We ran DFT (r2SCAN) on an O interstitial complexed with C at the Si position in quartz (silica) [P3221] (charge 0, C1 symmetry) and found that its ⟨d(C–O)⟩ over 4 O neighbors of the defect C is 1.388 Å, its interatomic distance r(O–C) for the 4th shortest bond at the defect is 1.407 Å and its total magnetic moment (spin contribution) is 0 Bohr magnetons.